Calculations on Mg3ZnSTe3 [R3m] with r²SCAN yield a cell volume per atom of 29.5 Å³/atom.

With N12, we obtain for Li2MgZnH6 [R3] (at 12 GPa) (remark: without LO-TO splitting) a maximum zone-center phonon frequency (no LO-TO splitting) of 1632 1/cm.